Calculated properties

Crystal  Symmetry  lab value  Method  Remark  ΔE_f [eV atom⁻¹]
rhombohedral HgFr₄P₂  R3̄m  -  r2SCAN+SOC  -  -0.45
hexagonal NiSr₃  P6₃22  -  optB88-vdW  doubtful: it includes the strain energy of another functional's geometry  -0.09
monoclinic vanadium(III) bromide  C2/m  VBr3 (R-3): formation enthalpy = -433.5 kJ/mol, or -1.123 eV/atom (298 K)  DFT (LDA)  -  -1.25
orthorhombic RhIrV₃  Cmmm  -  optPBE-vdW  doubtful: it includes the strain energy of another functional's geometry  -0.29
rhombohedral CuCaF₆  R3̄  -  GAM  doubtful: it includes the strain energy of another functional's geometry  -2.04
Ti2AlSi2  Immm  -  DFT-PBEsol  -  -0.63
cubic scandium bismuthide  P2₁3  -  mBEEF  -  -0.63
tetragonal BaLaO₂Br  I4mm  -  SevenNet-l3i5+D3(BJ) (machine-learned potential)  -  -3.01